Q: What does r2SCAN+rVV10 give for an unsupported 4-cation-layer HfO$_2$ (100) slab cleaved from the antipolar Pbca phase (indices in the a, b, c = 10.0, 5.2, 5.0 Å setting, adsorbate-free) (remark: not checked against measurements; it may have no barrier to the lower form; only metastable; the k-mesh can miss a band edge)?
A: The VBM depth below the mean vacuum level of the two faces is 7.45 eV, the electron affinity referenced to the mean vacuum level of the two surfaces is 3.14 eV and the calculated E$_g$ (counting any surface states) is 4.3 eV.

Task: estimate the one-shot HSE06 on r2SCAN+rVV10 orbitals and geometries result for a free-standing (001) slab of polar orthorhombic (Pca21) ZrO$_2$ with 6 cation layers (slab at +1.5% equibiaxial strain, polar axis along [001], coverage of 1 OH⁻ (positive face) and 1 H⁺ (negative face) per 27 Å²) (remark: not checked against measurements; sensitive to the arrangement of H; the k-mesh can miss a band edge).
Answer: ionization energy at the positive polar face 7.36 eV, IE of the P⁻ face 7.14 eV, electron affinity χ of the positively poled surface 2.24 eV, E$_{ea}$ (negatively polarised face) 2.03 eV and calculated E$_g$ (counting any surface states) 5.1 eV

Task: estimate the one-shot HSE06 on r2SCAN+rVV10 orbitals and geometries result for a free-standing (100) film of 6 cation layers cut from polar orthorhombic (Pca21) Hf0.5Zr0.5O2 (polar axis c, Hf and Zr in alternate planes, 2×1 cell, bare) (remark: not checked against measurements; the k-mesh can miss a band edge).
Answer: ionization energy at the positive polar face 8.25 eV, IE of the P⁻ face 8.97 eV, electron affinity χ of the positively poled surface 3.03 eV, E$_{ea}$ (negatively polarised face) 3.75 eV and calculated E$_g$ (counting any surface states) 5.2 eV